First-principles data

We ran r²SCAN-D4 on K at the Al site of silica chabazite containing 0 Ge and found that its N2 binding energy is 25.5 kJ/mol, its CO2 binding energy is 42.9 kJ/mol and its limiting pore aperture is 3.3 Å.